Calculated properties

According to DFT (LDA), V2WSi6 (space group C222) (remark: doubtful: it includes the strain energy of another functional's geometry) has a formation energy of -0.51 eV/atom.

According to TM, monoclinic Mo2VTe6 (space group C2/m) (remark: doubtful: it includes the strain energy of another functional's geometry) has a formation energy of -0.30 eV/atom.

According to TM, Sr4CaTe5 (space group R-3m) (remark: doubtful: it includes the strain energy of another functional's geometry) has a formation energy of -1.79 eV/atom.

At the DFT (LDA) level, tetragonal BaTa4O6 (space group P4/mmm) (remark: doubtful: it includes the strain energy of another functional's geometry) shows a formation energy of -2.80 eV/atom.

According to MS2, orthorhombic Y2ZnIn (space group Amm2) (remark: doubtful: it includes the strain energy of another functional's geometry) has a formation energy of -0.45 eV/atom.

According to LAK, cubic Ti3NbAl12 (space group Im-3m) (remark: doubtful: it includes the strain energy of another functional's geometry) has a formation energy of -0.39 eV/atom.

According to MACE-MPA-0 (machine-learned potential), hexagonal GaAl2C (space group P63/mmc) has a formation energy of -0.02 eV/atom.

At the DFT-HSE06 level, CaLa2PbO6 (space group R-3) shows a formation energy of -2.67 eV/atom.

At the DFT-r2SCAN level, tetragonal NiCu7 (space group I4/mmm) shows a formation energy of 0.01 eV/atom.

According to DFT-PBEsol, tetragonal Ni7SiAs2 (space group I4/mmm) has a formation energy of -0.35 eV/atom.

According to TM, Cs4CrSnBr12 (space group R-3m) (remark: doubtful: it includes the strain energy of another functional's geometry) has a formation energy of -1.47 eV/atom.

According to DFT-r2SCAN, Mg2AgAu3Cd10 (space group Cm) has a formation energy of -0.15 eV/atom.

At the DFT-PBEsol level, tetragonal SrMnCdP (space group P4/nmm) shows a formation energy of -0.57 eV/atom.

At the DFT-r2SCAN level, HfPd3Si4 (space group Pm) (remark: doubtful: it includes the strain energy of another functional's geometry) shows a formation energy of -0.38 eV/atom.

At the DFT-HSE06 level, tetragonal Ta5Au3 (space group P4/mmm) shows a formation energy of -0.08 eV/atom.

At the DFT-HSE06 level, tetragonal PbHgSe2 (space group P4/mmm) (remark: doubtful: it includes the strain energy of another functional's geometry) shows a formation energy of -0.05 eV/atom.

According to DFT-PBEsol, tetragonal Mg5Y (space group P4/mmm) has a formation energy of -0.04 eV/atom.

At the DFT-HSE06 level, NbNi4 (space group R-3m) (remark: doubtful: the cell isn't fully relaxed) shows a formation energy of 0.09 eV/atom.

According to DFT-PBEsol, tetragonal CaBi2S4 (space group I422) has a formation energy of -0.61 eV/atom.

According to PET-OMAD-S (machine-learned potential), ScTiCu2Si2 (space group P21/m) has a formation energy of -0.65 eV/atom.

According to SevenNet-l3i5 (machine-learned potential), tetragonal Pb2TiO3F2 (space group P4/nmm) has a formation energy of -2.34 eV/atom.

According to DFT-HSE06, monoclinic Cu2CdIn2Se5 (space group Cm) has a formation energy of -0.62 eV/atom.

At the DFT-PBEsol level, In2Se (space group P-3m1) shows a formation energy of -0.29 eV/atom.

At the MACE-MPA-0 (machine-learned potential) level, TiPt3SiGe (space group P-6m2) shows a formation energy of -0.43 eV/atom.

According to DFT-r2SCAN, monoclinic Sn2Cd2Se3Te (space group C2/m) has a formation energy of -0.46 eV/atom.

At the DFT-r2SCAN level, trigonal NbW3S7Te (space group P3m1) (remark: doubtful: it includes the strain energy of another functional's geometry) shows a formation energy of -0.82 eV/atom.

According to r2SCAN-L, triclinic Ta2Ga3 (space group P-1) has a formation energy of -0.13 eV/atom.

At the DFT-r2SCAN level, Al7P6Sb (space group R3m) shows a formation energy of -0.63 eV/atom.

According to SevenNet-l3i5 (machine-learned potential), tetragonal Ru4Rh (space group I4/m) has a formation energy of 0.06 eV/atom.

According to DFT-PBEsol, Cu2InBSe4 (space group Ama2) (remark: doubtful: it relaxed to a cell whose proportions differ from the given one's by over 8%) has a formation energy of -0.21 eV/atom.

According to DFT-HSE06, trigonal Ti6C (space group P-31m) has a formation energy of -0.31 eV/atom.

At the vdW-DF2 level, orthorhombic PtPd3Ni2Si3 (space group Amm2) (remark: doubtful: it includes the strain energy of another functional's geometry) shows a formation energy of -0.31 eV/atom.